wurtzite gallium mononitride (P6₃mc, #186), defect pair of an interstitial F atom and a substitutional O impurity at the N site (Fᵢ–O_{N}), charge +1, spin 1/2, about C1 symmetry, nucleus: Ga with 4 N at 1.94 to 1.95 Å, 1.95 Å from the atom with the most spin / r2SCAN on HSE06 geometries (remark: this charge is never the stable one) / C_Q(⁶⁹Ga): 15.8 MHz / Voronoi atomic spin population ρ: -0.008 electrons
α-quartz silicon(IV) oxide, defect pair of a substitutional Ga impurity at the Si site and a substitutional C impurity at the O site (Ga_{Si}–C_{O}), charge 0, spin 1/2, about C1 symmetry, nucleus: Ga with 2 O at 1.75 to 1.77 Å and 1 C at 1.89 Å, part of the defect, 1.89 Å from the atom with the most spin / r2SCAN on HSE06 geometries / C_Q(⁶⁹Ga): 112 MHz / Voronoi atomic spin population ρ: 0.003 electrons
beta-gallium sesquioxide, Ga monovacancy (V_{Ga}), charge 0, spin 1/2, on the Ga site with 4 O at a mean 1.84 Å, about C1 symmetry, nucleus: Ga with 4 O at 1.83 to 1.85 Å, 3.98 Å from the atom with the most spin / PBEsol on HSE06 geometries (remark: this charge is never the stable one) / C_Q(⁶⁹Ga): 16.2 MHz / Voronoi atomic spin population ρ: 0.002 electrons
InGaZnO4 (P2/m), Zn on Ga's site next to Zn on Ga's site, Ga and Zn ordered in rows, charge 0, spin 1, about C2h symmetry, nucleus: Ga with 5 O at 1.86 to 2.20 Å, 3.8 Å from the atom with the most spin, mean of 4 alike / r2SCAN on HSE06 geometries / C_Q(⁶⁹Ga): 12.7 MHz / Voronoi atomic spin population ρ: 0.000 electrons